Computed values

compound; system; theory; remark; result
surface of dried amorphous SiO2, with exposed Si atoms under strain and 1.4 free OH per square nanometre; "C atom (bonded to 3 H and C; 2.8 Å above the adsorbate-free surface's top heavy atom) of intact adsorbed SiMe3(NEt2), surface coverage 0.69 nm⁻²"; PBEsol ΔSCF on r²SCAN+rVV10 geometries; "its lab check passed, but had no case like this; one small patch, and a learned potential made the glass; the surface is metastable, as it has a lower form"; C 1s XPS peak position on a binding-energy scale zeroed at the adsorbate-free surface's vacuum level and calibrated with one measured line 291.37 eV
clean Mo(110); "C atom (in C8H10O2Ru; bonded to O and Ru, and to 3 Mo of the surface; one of 2 alike) of reacted tricarbonyl(2,3-dimethylbutadiene)ruthenium (split into C8H10O2Ru (on Mo) and CO (on Mo)), surface coverage 0.89 nm⁻²"; r²SCAN ΔSCF on r²SCAN+rVV10 geometries; "its lab check passed, but had no case like this; other products may be lower"; EB(C 1s) (EF = 0, calibrated to one experimental line) 284.49 eV